We ran r2SCAN+rVV10 with HSE06 band edges on the F_{Te} defect in BaTe2 (I4/mcm, tetragonal) (optimal growth conditions for forming the defect) and found that its formation energy E_f of the defect with charge -1 for a Fermi level at the top of the valence band is 1.58 eV.
When SiAsTe3 (R-3, rhombohedral) is calculated with r2SCAN+rVV10, the calculated band gap of the monolayer is 1.35 eV, the calculated minimum direct band gap of the monolayer is 1.46 eV and the calculated single-layer band gap including spin-orbit interaction is 1.22 eV.